Calculations on Ba5Bi2O2 (P4/mmm) with Meep, on r2SCAN+rVV10 with the gap of HSE06 yield an efficiency of one zone of a flat lens at a wavelength of 633 nm of 13.8 %.
With Meep, on r2SCAN+rVV10 with the gap of HSE06, we obtain for ReSrN3 (Pbcm) an efficiency of one zone of a flat lens at a wavelength of 633 nm of 79.8 %.
Calculations on CdAlSbSe (R3m) with Meep, on r2SCAN+rVV10 with the gap of HSE06 yield an efficiency of one zone of a flat lens at a wavelength of 633 nm of 45.8 %.
Calculations on Bi4Na2O7 (P-1) with Meep, on r2SCAN+rVV10 with the gap of HSE06 yield an efficiency of one zone of a flat lens at a wavelength of 633 nm of 39.1 %.
Calculations on Ti4Sr3BaO12 (P4/mmm) with Meep, on r2SCAN with the gap of HSE06 yield an efficiency of one zone of a flat lens at a wavelength of 633 nm of 46 %.
Calculations on TiSe2O6 (P21/c) with Meep, on r2SCAN with the gap of HSE06 yield an efficiency of one zone of a flat lens at a wavelength of 633 nm of 30.4 %.
With Meep, on r2SCAN with the gap of HSE06, we obtain for rock-salt zinc oxide (Fm-3m) an efficiency of one zone of a flat lens at a wavelength of 633 nm of 32.4 %.
With Meep, on r2SCAN with the gap of HSE06, we obtain for BiAuO2 (C2/c) an efficiency of one zone of a flat lens at a wavelength of 633 nm of 47.2 %.